r²SCAN with HSE06 band edges run on CaZnOS [P63mc], O_S center finished: zero-phonon line (ZPL) for hole capture at q = -2 = 3.30 eV, structural relaxation energy after a defect of charge -2 captures a hole = 1.15 eV, average vibrational quantum for hole capture by a center of charge -2 = 37 meV, lower limit of the Huang-Rhys parameter for hole capture at q = -2 = 31.3, classical nonradiative hole-trapping barrier (defect charge -2 before capture) = 1.00 eV, peak photon energy emitted if hole capture by the -2 charge state is radiative = 2.15 eV
r²SCAN with HSE06 band edges run on La3CuGeS7 [P63], Mg_La center (remark: further charges may be stable) finished: emission linewidth at 300 K for electron capture by the 0 charge state = 0.38 eV
DFT-HSE06 run on α-Al2O3 [R-3c], Ga_Al–Ca_Al complex (remark: another spin is within 0.1 eV) finished: total magnetisation (charge state +2) = 3 μ_B
DFT-HSE06 run on InSnBr4Cl [C2/m] finished: calculated monolayer band gap = 3.44 eV
DFT-HSE06 run on GaN (gallium nitride), Sc_Ga–As_N complex (remark: shallow levels aren't counted) finished: q_max (most positive stable charge) = 2 e, lowest stable charge state = 0 e
DFT-r2SCAN run on CaPd2P2 (calcium palladium phosphide) [I4/mmm], (0 0 1) face, P termination above Ca and, on the other side, 2 Pd termination above P finished: surface energy γ̄ (mean of top and bottom surfaces) = 0.99 J m⁻², average of the principal surface stresses (mean of both faces, tension positive) = 1.4 N/m
r²SCAN with HSE06 band edges run on Mg3HgO4 (magnesium mercury oxide) [Cmmm], Vac_O center, site 4h at 0.22 0 0.5 (remark: further charges may be stable) finished: (0/2+) defect level above the top of the valence band = 1.18 eV, (0/2+) defect level below the bottom of the conduction band = 0.97 eV
DFT-r2SCAN run on TiNbN2 (titanium niobium nitride) [P4/mmm], neutral Vac_Nb center, Nb-rich finished: unrelaxed defect formation energy = 1.67 eV, total moment difference (final − initial) = 0.0 μ_B
DFT-r2SCAN run on Ga8As7P [F-43m], self-trapped hole (STH) (remark: no self-trapped carrier was found) finished: trapping energy = 0.00 eV
DFT-r2SCAN run on Zr2InC MAX phase, neutral Vac_Zr center, Zr-rich finished: defect formation energy = 5.41 eV
r²SCAN+rVV10 run on Al2SbAs(1 1 0) slab [I-42d], Al termination above SbAs, from the bulk band edges finished: IP = 5.29 eV
DFT-HSE06 run on Zn2HfO4 (zinc hafnium oxide) [C2/m], (2 0 1) face, half a layer of O termination above half a layer of Hf, half a layer of O and Zn, from the bulk band edges finished: IP = 6.75 eV
DFT-r2SCAN run on YbRh2Ge2 (ytterbium rhodium germanide) [I4/mmm], (0 0 1) face, half a layer of Yb termination above Ge finished: Yb surface-atom displacement along the outward normal, referenced to the slab center = -0.45 Å
DFT-HSE06 run on zinc-blende ZnS, Vac_Zn–Na_Zn complex (remark: Na_Zn–v_Zn can rearrange into a lower defect) finished: pairing energy (Fermi energy at mid-gap, energy released on pairing) = -0.58 eV, pairing energy (Fermi energy at the conduction band edge, energy released on pairing) = -0.92 eV
r²SCAN+U run on VO (vanadium oxide) [Pmmn], (1 0 1) face, VO termination above VO finished: offset of the empty surface band minimum below the bulk CBM = 1.45 eV, direction-averaged surface stress (tensile positive) = 2.3 N/m
DFT-r2SCAN run on SnTaS2 (tin tantalum sulfide) [P63/mmc], neutral Vac_S center, S-rich finished: defect formation energy = 3.61 eV